Computed values

Q: What does HSE06 ΔSCF on r2SCAN+rVV10 geometries give for a Ti atom (in Cl3Ti; bonded to 3 Cl, and to 2 O of the surface) of the adsorbed product of the step TiCl3* → TiCl2* + Cl* (earlier: TiCl4 dissociates at its bond to Cl) on bare m-HfO₂(1̄11) surface (0.76 nm⁻² coverage) (remark: not checked against measurements; the product may have lower forms; less sure, as electrons probably drifted into a level that the hole pulls down; less sure for a transition metal in a compound)?
A: The Ti 2p3/2 core-level shift with respect to Ti bound to 4 Cl atoms in gaseous TiCl₄ is -1.69 eV.

Task: estimate the ωB97M-V//ωB97X-D3(BJ) result for the gas-phase reaction SiHCl₂CH₃ + HCl → SiHCl₃ + CH₄ (remark: this method missed its lab check on activation energies).
Answer: ΔH‡ (298 K, singlet path, vs. separated reactants) 182.4 kJ mol⁻¹

Task: estimate the rev-vdW-DF2 result for subsurface interstitial O under the Al-terminated RuAl(100) surface (the most weakly bound atom of an adsorbed layer of 9.8 O atoms/nm² (7 per cell), with the others left on the surface, most stable site up to 2.15 Å deep) (remark: this method missed its lab check on pure metals; the layer reconstructs the surface, and other reconstructions may be lower; metastable, as a structure with a displaced host atom lies lower).
Answer: ΔE relative to on-surface O 0.99 eV

Task: estimate the DFT-HSE06 result for Zn-for-Si substitution near the interface of a-SiO₂ capping a-InGaZnO₄ (model 2) (d = 5.7 Å from interface 2 into a-SiO₂, local coordination 4 × O) (remark: one site in one model; this method missed its lab check).
Answer: defect level (-1/-2) above EV of a-InGaZnO₄ 2.02 eV, thermodynamic transition level (-1/-2), energy below the conduction band minimum of amorphous InGaZnO₄ 0.61 eV, defect level (-1/-2) above EV of a-SiO₂ 3.05 eV and thermodynamic transition level (-1/-2), energy below the conduction band minimum of amorphous SiO₂ 4.42 eV

Task: estimate the r2SCAN-D4/SMD//B3LYP-D4 result for Si(CH₃)(OH)₂–OSiH₃ + H₃O⁺(aq) (Si–O acid hydrolysis, low-k OSG cluster model) (explicit solvation by 4 further H2O, 1 mol dm⁻³ etchant, by an associative mechanism) (remark: this method missed its lab check; in ωB97M-V/SMD it lies below a neighboring minimum, so is no barrier from that side; probably too high, as the hydronium must stay beside the bond).
Answer: ΔG‡(TS1) relative to separated reactants (Si–O formation + 2 H transfers, 25 °C) 73.6 kJ mol⁻¹

Task: estimate the CCSD(T)//ωB97X-D3(BJ) result for the gas-phase dissociative ionization e⁻ + SeCl(OtBu) → Se(OtBu) + Cl⁺ + 2 e⁻ (remark: not checked against measurements).
Answer: minimum energy thermochemically required for the reaction at 0 K 15.51 eV

Q: What does ωB97M-V//r2SCAN+rVV10 give for the ligand transfer F* + HCOOH → HCOO* + HF, which hands HCOO to a top Si atom (originally bonded to 3 O and 1 F) on amorphous SiO2 with 4.1 F per nm² (1.45 nm² cell) (remark: not checked against measurements; one patch of a glass that a learned potential made; the surface is metastable, as it has a lower form)?
A: The E_ads of the reactant prior to reaction (more negative = stronger binding) is -0.60 eV, the reaction energy from the separated reactants to the separated products is 0.50 eV, the reaction energy before product desorption, relative to the separated reactants is 0.01 eV and the energy of the desorbed gaseous product relative to its adsorbed state is 0.48 eV.

Q: What does DFT-r2SCAN give for one impact of a neutral 25 eV H atom on reconstructed clean β-Si₃N₄(0001) (impacting along the normal, in-plane distances 1.78 Å from N (0.8 Å below the top) and 0.46 Å from Si (1.9 Å below the top), at 0 K, when the force on the projectile peaks) (remark: not checked against measurements; one trajectory, not a mean)?
A: The potential energy with respect to the substrate at rest and the projectile at infinite separation is 16.57 eV.

Task: estimate the rev-vdW-DF2 on r2SCAN+rVV10 geometries result for the reaction Si-H + HCl → Si-Cl + H2 of one molecule with one Si-H bond in hydrogenated amorphous silicon carbonitride (SiCN:H) with 21% H (modelled as Si46N32C26H28) (at one 1.5 Å bond picked as typical, with the attacked Si bonded to H at 1.50, C at 1.78, C at 1.82 and C at 1.97 Å, and the leaving H to 1 Si) (remark: not checked against measurements; the glass is a bond-switching model; this glass's gap and easiest reactions may be those of defects).
Answer: pre-reactive complex energy relative to the separated reactants (free molecule and empty glass) -0.54 eV

Task: estimate the DD-PBE0 on HSE06 geometries result for N on O's site next to Zn on Sn's site in rutile SnO2 (P42/mnm) (charge -2, spin 1/2, about C2v symmetry, nucleus: O with 3 Sn at 2.02 to 2.10 Å, 2.7 Å from the atom with the most spin).
Answer: isotropic ¹⁷O hyperfine constant A_iso 8.29 MHz, A_dip(¹⁷O) (A∥ = A_iso + 2A_dip) -1.18 MHz, e²qQ/h for ¹⁷O 6.05 MHz and net spin within the atom's Voronoi cell -0.001 electrons

Task: estimate the DD-r2SCAN result for the Os_{Ti} defect in rutile TiO₂ (P4₂/mnm) (spin-polarized, total moment 1 μB at charge state -1 and 0 μB at charge state -2) (remark: the spin is unsure; depends on the cell's size; such values missed their lab check).
Answer: Franck–Condon shift dFC in charge state -1, from the geometry of charge state -2 0.47 eV, Huang–Rhys S of the final charge state -1 after a vertical transition at the geometry of charge state -2 16, 1D effective phonon energy ħΩ, charge -1, -1/-2 CCD 16 meV, Franck–Condon shift dFC in charge state -2, from the geometry of charge state -1 0.44 eV, Huang–Rhys S of the final charge state -2 after a vertical transition at the geometry of charge state -1 14 and 1D effective phonon energy ħΩ, charge -2, -1/-2 CCD 17 meV

Task: estimate the rev-vdW-DF2 result for Al(C₂H₅)Br₂ adsorbed on Al-terminated D023-ZrAl₃(110) (remark: this method missed its lab check on binding energies).
Answer: harmonic Gibbs free energy of adsorption at 10 Pa and 200 °C -0.72 eV, harmonic Gibbs free energy of adsorption at 10 Pa and 300 °C -0.45 eV and harmonic Gibbs free energy of adsorption at 10 Pa and 400 °C -0.17 eV

Q: What does a mean-field microkinetic model on r2SCAN+rVV10//rev-vdW-DF2 (worse than guessing on published processes) give for thermal ALD of CuAl2 on Al/Cu-terminated θ-CuAl2(101) from Cu(acac)2, then Al(N(CH3)2)3, then H2 (doses: 10 Pa for 2 s then 100 Pa for 10 s then 100 Pa for 10 s, with 5 s purges, acac: acetylacetonate) (remark: this model missed its lab check; growth from the precursor alone may be false; the precursor already loosens a ligand as it lands; the model has no sink for the precursor's carbon, so any that stays limits growth; saturation is unsure, as dense layers rebuild the surface; no growth of CuAl2, with solid Al2O3 favoured; that may be false, as this functional puts deposition too far uphill)?
A: The net per-cycle Al growth at 100 °C is 0.00 atoms/nm² and the net per-cycle Cu growth at 100 °C is 0.00 atoms/nm².

Q: What does rev-vdW-DF2 give for adsorbed Ti(CH₃)Cl₃ on the Si-terminated (111) surface of C54-phase TiSi₂ at a N(CH₃)₂ precoverage of 3.7 nm⁻² (lateral cell area: 1.36 nm²)?
A: The net Bader charge of the adsorbate is -0.30 e, the change in surface work function after adsorption is 0.70 eV and the upper end of the adsorbate's harmonic vibrational spectrum is 3013 cm⁻¹.

Task: estimate the DFT-r2SCAN result for the C_{O} defect in hexagonal La₂O₃ (spin magnetic moments of 1 and 2 μB in charge states +1 and 0, respectively, metastable in charge state +1) (remark: one charge is never the lowest (negative U); a lower electronic state was found).
Answer: offset ΔQ of the potential energy curve minima for charge states +1 and 0 2.32 amu^½ Å and largest atomic displacement between the +1 and 0 charge states 0.11 Å

Q: What does rev-vdW-DF2 give for the reaction NH2NH* → NH2* + NH* on Ni(111) (remark: this method missed its lab check)?
A: The activation barrier relative to the adsorbed reactant is 0.63 eV.

Q: What does DFT-r2SCAN give for the V_Ir–Cl complex in tetragonal IrO₂ (P4₂/mnm) (Cl coordinated by 4 O)?
A: The Cl LVM energy (lowest of 3 modes, fixed host) is 31 meV, the intermediate ħω of the three localized Cl modes in a rigid host lattice is 31 meV and the highest of the three localised-mode energies of chlorine (frozen host) is 38 meV.

Task: estimate the DFT-r2SCAN result for Mn solute at the Σ7(0001) twist GB in hcp Ru (solute concentration per unit boundary area: 0.75 nm⁻²) (remark: this method missed its lab check).
Answer: E_seg at the most stable site (reference: most stable site in bulk Ru, negative = bound) -0.33 eV

Q: What does DFT-PBEsol give for TiAl (P4/mmm) (L10 structure, in tension along [110], other stresses relaxed)?
A: The true stress at 1% tensile strain is 1.49 GPa, the true stress at 2.5% tensile strain is 3.52 GPa and the true stress at 5% tensile strain is 6.16 GPa.

Task: estimate the HSE06 on r2SCAN geometries result for the recoil ejection of AlF from the surface of initially bare α-Al2O3(0001), then modified (O replaced by 2 F: 7.3 per nm²) (kick along the outward normal to the group AlF as a whole with ligands that it shared with its neighbours, which has 2 Al-O, 3 Al-F and 1 F-Al bonds to the surface and whose Al lies 1.30 Å below the highest atom, 1.37 nm² cell at 0 K) (remark: not checked against measurements).
Answer: neutral AlF removal energy at frozen geometry 13.90 eV

Task: estimate the harmonic transition-state theory on RPBE//rev-vdW-DF2 result for the reaction SiCl₃OH* → SiCl₃* + OH* on Si-terminated tetragonal WSi₂(112) precovered with 12.9 O per nm² (lateral cell area: 1.24 nm²) (remark: the surface itself rearranges; the layer rearranges into a higher form than its reference, and a lower one may exist; may include a further rebuilding of the surface; only an estimate, as no saddle converged).
Answer: log10 of the reverse reaction rate per site in s⁻¹ at unit coverages and 300 °C -1.8

Task: estimate the LAK ΔSCF on r2SCAN geometries result for an In atom (neighbours O at 2.02, 2.08, 2.18 and 2.49 Å; H at 1.78 Å; nearest metal In at 3.12 Å; 1.78 Å from the defect) at interstitial H (charge -1; as H on metal; nearest metals In at 1.8 Å, In at 2.0 Å, Ga at 2.8 Å, Ga at 2.8 Å and In at 3.2 Å) in amorphous In-Ga mixed oxide with a molar In-to-Ga ratio of 1:5 (remark: not checked against measurements; a learned potential made the glass; usually not the lowest form at this charge; includes a lasting rearrangement of the glass; without the cell's charged background, about 0.2 eV higher per unit of positive charge).
Answer: In 3d core-level binding energy shift relative to the In average in the defect-free film 0.01 eV

Q: What does PBEsol on r2SCAN+rVV10 geometries give for (001)-oriented polar orthorhombic Hf₀.₅Zr₀.₅O₂ (space group Pca2_1) between short-circuited (110)-oriented tungsten electrodes (thickness 8 cation planes, ordered alloy, bcc W electrodes strained onto the film, abrupt single-domain, P with respect to cubic fluorite, top interface with its first electrode layer replaced by Mo, P directed toward the top) (remark: not checked against measurements)?
A: The modification-induced shift of the top electron barrier height relative to the unmodified interface is -0.37 eV.

Task: estimate the TASK on r2SCAN geometries result for Zn2SnO4 (P4122) with Ti on 6.25% of the Sn sites (7.7×10²⁰ cm⁻³) (periodic array of neutral dopants, at the undoped r2SCAN lattice, no spin-orbit coupling) (remark: the same calculation in HSE06 missed its lab check).
Answer: calculated doping-induced change in the separation of the host-like conduction and valence band edges 0.084 eV